When an O atom (bonded to 3 Ga at 1.86 to 1.95 Å) in amorphous oxide of In and Ga in the atomic ratio 1:2 (non-defective cell, melt-quench realization 6) is calculated with LAK on r2SCAN geometries (remark: such values missed their lab check; a learned potential made the glass), the C_Q(¹⁷O) is 5.51 MHz.
When an O atom (bonded to 1 In and 3 Zn; 3.63 Å from the defect) at an O vacancy (charge 0; the missing O was bonded to 1 In and 3 Zn; nearest metals Zn at 1.7 Å, Zn at 1.8 Å, In at 2.2 Å, Zn at 2.7 Å and In at 3.0 Å) in amorphous oxide of In and Zn in the atomic ratio 1:2 is calculated with DFT (r2SCAN) (remark: such values missed their lab check; a learned potential made the glass; it may ionize in a larger cell; includes a lasting rearrangement of the glass), the C_Q(¹⁷O) is 2.20 MHz and the EFG tensor asymmetry is 0.33.
We ran HSE06 on r2SCAN geometries on an O atom (bonded to 3 In and 1 Ga; 3.95 Å from the defect) at an O vacancy with one H 4.0 Å away (charge -1; as H on metal; the missing O was bonded to 2 In and 2 Zn; the metals nearest to the vacant site are In at 1.3 Å, In at 1.7 Å, In at 2.8 Å, Zn at 3.8 Å and Ga at 3.8 Å) in amorphous In-Ga-Zn oxide (In:Ga:Zn = 3:1:2) (remark: such values missed their lab check; a learned potential made the glass; metals trap two of the electrons, and in HSE06 such forms are almost never as stable as charge +1) and found that its C_Q(¹⁷O) is -1.99 MHz.
We ran LAK on r2SCAN geometries on an O atom (bonded to 2 Ga and 2 Zn at 1.93 to 2.01 Å) in amorphous oxide of Ga and Zn in the atomic ratio 2:1 (non-defective cell, melt-quench realization 4) (remark: such values missed their lab check; a learned potential made the glass) and found that its C_Q(¹⁷O) is 2.64 MHz.
We ran HSE06 on r2SCAN geometries on an O atom (bonded to 3 In and 1 Zn; 3.32 Å from the defect) at interstitial H (charge -1; as a hydroxyl; nearest metals In at 2.6 Å, Zn at 2.6 Å, Zn at 2.6 Å, In at 2.7 Å and In at 2.8 Å) in amorphous In-Ga-Zn oxide (In:Ga:Zn = 2:1:2) (remark: such values missed their lab check; a learned potential made the glass; it may ionize in a larger cell; metals trap two of the electrons, and in HSE06 such forms are almost never as stable as charge +1) and found that its C_Q(¹⁷O) is 1.80 MHz.
When an O atom (bonded to 3 Ga; 3.02 Å from the defect) at interstitial H (charge -1; as H on metal; nearest metals Ga at 1.5 Å, Ga at 2.4 Å, Ga at 3.1 Å, Ga at 3.2 Å and Ga at 3.3 Å) in amorphous Ga2O3 (a-Ga2O3) is calculated with DFT (r2SCAN) (remark: such values missed their lab check; a learned potential made the glass; usually not the lowest form at this charge), the C_Q(¹⁷O) is 5.11 MHz and the EFG tensor asymmetry is 0.19.
We ran HSE06 on r2SCAN geometries on an O atom (bonded to 1 In, 1 Ga and 2 Zn; 3.17 Å from the defect) at an O vacancy holding one H (charge -1; as H on metal; the missing O was bonded to 2 In and 2 Zn; nearest metals Zn at 1.9 Å, In at 2.1 Å, Zn at 2.7 Å, In at 3.0 Å and Ga at 3.2 Å) in amorphous In-Ga-Zn oxide (In:Ga:Zn = 1:1:2) (remark: such values missed their lab check; a learned potential made the glass; metals trap two of the electrons, and in HSE06 such forms are almost never as stable as charge +1) and found that its C_Q(¹⁷O) is -4.26 MHz.
We ran LAK on r2SCAN geometries on an O atom (bonded to 3 In and 1 Zn; 3.06 Å from the defect) at interstitial H (charge -1; as H on metal; nearest metals In at 1.8 Å, In at 1.9 Å, Zn at 2.9 Å, In at 3.0 Å and In at 3.2 Å) in amorphous oxide of In and Zn in the atomic ratio 2:1 (remark: such values missed their lab check; a learned potential made the glass; usually not the lowest form at this charge; the sign means little, as η is near 1) and found that its C_Q(¹⁷O) is 1.34 MHz.
We ran HSE06 on r2SCAN geometries on an O atom (bonded to 2 In and 1 Ga; 2.05 Å from the defect) at interstitial H (charge -1; as a hydroxyl; nearest metals Zn at 2.4 Å, Zn at 2.4 Å, Ga at 2.8 Å, In at 2.9 Å and Ga at 3.0 Å) in a-InGaZnO (In:Ga:Zn = 2:1:1) (remark: such values missed their lab check; a learned potential made the glass; it may ionize in a larger cell; metals trap two of the electrons, and in HSE06 such forms are almost never as stable as charge +1) and found that its C_Q(¹⁷O) is 3.88 MHz.
We ran LAK on r2SCAN geometries on an O atom (bonded to 1 In and 3 Zn at 2.00 to 2.05 Å) in a-InGaZnO (In:Ga:Zn = 1:1:4) (non-defective cell, melt-quench realization 5) (remark: such values missed their lab check; a learned potential made the glass; the sign means little, as η is near 1) and found that its C_Q(¹⁷O) is -3.05 MHz.
When an O atom (bonded to 2 Ga and 2 Zn; 2.31 Å from the defect) at an O vacancy (charge +2; the missing O was bonded to 2 In, 1 Ga and 1 Zn; nearest metals In at 2.3 Å, In at 2.3 Å, Ga at 2.3 Å, Zn at 2.4 Å and Ga at 3.6 Å) in amorphous In-Ga-Zn oxide (In:Ga:Zn = 3:2:1) is calculated with HSE06 on r2SCAN geometries (remark: such values missed their lab check; a learned potential made the glass; includes a lasting rearrangement of the glass), the C_Q(¹⁷O) is -2.01 MHz.
When an O atom (bonded to 2 In and 1 Zn; to 3 In and 1 Zn without the defect; 3.09 Å from the defect) at interstitial H (charge -1; as H on metal; nearest metals Zn at 1.7 Å, In at 1.9 Å, Zn at 2.9 Å, Zn at 3.4 Å and Ga at 3.5 Å) in a-InGaZnO (In:Ga:Zn = 2:1:3) is calculated with HSE06 on r2SCAN geometries (remark: such values missed their lab check; a learned potential made the glass; usually not the lowest form at this charge; includes a lasting rearrangement of the glass), the C_Q(¹⁷O) is 3.75 MHz.
When an O atom (bonded to 1 Ga and 3 Zn at 1.87 to 2.19 Å) in a-InGaZnO (In:Ga:Zn = 1:3:2) (non-defective cell, melt-quench realization 8) is calculated with r2SCAN with semicore states (remark: such values missed their lab check; a learned potential made the glass), the C_Q(¹⁷O) is -3.09 MHz.
We ran DFT (r2SCAN) on an O atom (bonded to 2 In and 1 Zn; 1.93 Å from the defect) at interstitial H (charge +1; as a hydroxyl; nearest metals Ga at 2.4 Å, Zn at 2.4 Å, Zn at 2.7 Å, In at 3.0 Å and In at 3.2 Å) in a-InGaZnO (In:Ga:Zn = 3:1:1) (remark: such values missed their lab check; a learned potential made the glass) and found that its C_Q(¹⁷O) is 4.32 MHz and its EFG tensor asymmetry is 0.53.
When an O atom (of a hydroxyl; neighbours In at 2.23 Å (which has 6 O), In at 2.24 Å (5 O), In at 2.35 Å (6 O); H at 1.027 Å; 1.03 Å from the defect) at interstitial H (charge -1; as a hydroxyl; nearest metals In at 2.3 Å, In at 2.4 Å, In at 2.7 Å, In at 2.9 Å and In at 2.9 Å) in amorphous In-Ga oxide (In:Ga = 3:1) is calculated with DFT (r2SCAN) (remark: such values missed their lab check; a learned potential made the glass; metals trap two of the electrons, and in HSE06 such forms are almost never as stable as charge +1), the C_Q(¹⁷O) is -3.11 MHz and the EFG tensor asymmetry is 0.36.
We ran r2SCAN with semicore states on an O atom (bonded to 2 In and 1 Zn at 1.90 to 2.10 Å) in amorphous oxide of In and Zn in the atomic ratio 5:1 (non-defective cell, melt-quench realization 7) (remark: such values missed their lab check; a learned potential made the glass) and found that its C_Q(¹⁷O) is 5.80 MHz.